First-principles data

Al4N3As (space group No. 8) by PET-OMat-S (machine-learned potential) -> formation energy -0.85 eV per atom
VMo2SiN2 (space group No. 99) by PET-OMat-S (machine-learned potential) -> formation energy -0.28 eV per atom
Ga5Al3PSb7 (space group No. 25) by PET-OMAD-S (machine-learned potential) -> formation energy -0.14 eV per atom
anatase-type ZrO2 (space group I41/amd) by SevenNet-0 (machine-learned potential) -> formation energy -3.36 eV per atom; vs observed: ZrO2 (baddeleyite, P21/c): formation enthalpy = -1100.6 kJ/mol
MoNi2 (space group P6/mmm) by DFT-PBEsol -> formation energy -0.08 eV per atom
Cu3AgIn5 (space group I-4m2) by MS2 -> formation energy -0.02 eV per atom
PbTl2Se2O8 (space group No. 166) by DFT (r2SCAN) -> formation energy -0.98 eV per atom
CaCu2Sn2 (space group No. 12) by DFT (LDA) (remark: doubtful: it includes the strain energy of another functional's geometry) -> formation energy -0.36 eV per atom
C6H28N6S6Ge2 (space group No. 2) by MACE-MPA-0 (machine-learned potential) -> formation energy -0.39 eV per atom
HfIrAu (space group Cmcm) by OFR2 -> formation energy -0.66 eV per atom
V2PdAuS4 (space group No. 149) by hybrid DFT (HSE06) (remark: doubtful: it includes the strain energy of another functional's geometry) -> formation energy -0.82 eV per atom
Zr3TiS8 (space group No. 215) by r2SCAN-L -> formation energy -1.46 eV per atom
BaRh2Sn (space group No. 166) by hybrid DFT (HSE06) -> formation energy -0.60 eV per atom
V4N (space group No. 221) by MACE-MPA-0 (machine-learned potential) -> formation energy -0.50 eV per atom
MoCoSi4 (space group R-3m) by SCAN (remark: doubtful: it includes the strain energy of another functional's geometry) -> formation energy -0.19 eV per atom
C12H8AgN5Se3 (space group No. 5) by r2SCAN+D3(BJ) -> formation energy 0.15 eV per atom
AsS (space group No. 194) by HSE06+D3(BJ) (remark: doubtful: it includes the strain energy of another functional's geometry) -> formation energy 0.32 eV per atom; vs observed: AsS (realgar (β)): formation enthalpy = -30.9 kJ/mol (298 K)
MgCd3Hg2Te6 (space group No. 5) by WC (remark: doubtful: it includes the strain energy of another functional's geometry) -> formation energy -0.34 eV per atom
C4H6P10 (space group No. 14) by rVV10 -> formation energy 0.25 eV per atom
Pt3Te2 (space group R32) by hybrid DFT (HSE06) (remark: doubtful: it includes the strain energy of another functional's geometry) -> formation energy -0.41 eV per atom
Ca2TaHfO6 (space group R3) by MACE-MPA-0 (machine-learned potential) -> formation energy -3.25 eV per atom
Cu2CdSnS4 (space group No. 39) by DFT-PBEsol -> formation energy -0.38 eV per atom
Ru7Ir3 (space group No. 187) by DFT-PBEsol -> formation energy -0.04 eV per atom
NaLaCu2I6 (space group R-3) by hybrid DFT (HSE06) -> formation energy -1.16 eV per atom